Calculated properties

With HSE12s, we obtain for the (110) surface plane of Fe2CoPd3 in P4/mmm, No. 123 (7.5 Å film) a calculated E_gap of 0.00 eV.
With r²SCAN, we obtain for HgZn2S3 in Cmc21 a calculated E_gap of 1.24 eV.
Calculations on Cs2Li2CdHgSe4 in C222, No. 21 with HSE12s yield a calculated E_gap of 2.25 eV.
Calculations on RbSnInCl6 in P312 with MS1 yield a calculated E_gap of 3.19 eV.